compound	symmetry	system	functional	result	expt.
orthorhombic Ga₂KSb₂Y	Pmm2	at 1.5 GPa	DFT-PBE	lattice constant a 4.055 Å; lattice constant b 4.265 Å; lattice constant c 9.707 Å; density 5.054 g/cm³; mean distance to the nearest neighbour 2.877 Å; shortest distance from Ga to its first shell of neighbours 2.592 Å	-
wurtzite BeO	P6₃mc	+1% equibiaxial strain in (0001)	DFT-PBEsol	lattice constant a 2.723 Å; lattice constant c 4.361 Å; density 2.966 g/cm³; mean distance to the nearest neighbour 1.654 Å; shortest distance from Be to its first shell of neighbours 1.654 Å; longest distance from Be to its first shell of neighbours 1.658 Å	unstrained BeO (P63mc): density = 3000 kg/m³ (300 K); unstrained BeO (hexagonal, P63mc): a = 2.7, c = 4.39 Å